DFT results

* CuF3 (Pm-3m, cubic): r2SCAN meta-GGA largest site-resolved magnetic moment 1.07 μ_B, μ_0M_s 0.00 T, E(lowest non-FM order) − E(FM) -326.3 meV per magnetic atom
* Co8N (Fm-3m, cubic): r2SCAN meta-GGA largest site-resolved magnetic moment 2.12 μ_B, μ_0M_s 1.70 T, magnitude of the spin polarisation of the Fermi-level density of states 68 %, E(lowest non-FM order) − E(FM) 63 meV per magnetic atom
* LiCrTi2O6 (I41/amd, tetragonal): r2SCAN meta-GGA largest site-resolved magnetic moment 2.32 μ_B, μ_0M_s 0.00 T, E(lowest non-FM order) − E(FM) -4 meV per magnetic atom
* LiSr2H4 (I4/mmm, tetragonal): r2SCAN meta-GGA largest site-resolved magnetic moment 0.09 μ_B, μ_0M_s 0.12 T, magnitude of the spin polarisation of the Fermi-level density of states 92 %, E(lowest non-FM order) − E(FM) 47 meV per magnetic atom
* Li4NiFe3O8 (Cm, monoclinic): r2SCAN meta-GGA largest site-resolved magnetic moment 3.53 μ_B, μ_0M_s 0.00 T, E(lowest non-FM order) − E(FM) -353 meV per magnetic atom
* U5IrBi3 (P63/mcm): DFT (PBE) largest site-resolved magnetic moment 2.65 μ_B, μ_0M_s 0.73 T, magnitude of the spin polarisation of the Fermi-level density of states 69 %, E(lowest non-FM order) − E(FM) 42 meV per magnetic atom
* MnBrCl (Pmn21, orthorhombic): r2SCAN+U+rVV10 largest site-resolved magnetic moment 4.49 μ_B, μ_0M_s 0.00 T, E(lowest non-FM order) − E(FM) -29.5 meV per magnetic atom
* CrNb2Se4 (C2/m): DFT (PBE) largest site-resolved magnetic moment 3.00 μ_B, μ_0M_s 0.00 T, magnitude of the spin polarisation of the Fermi-level density of states 0.0 %, E(lowest non-FM order) − E(FM) -11 meV per magnetic atom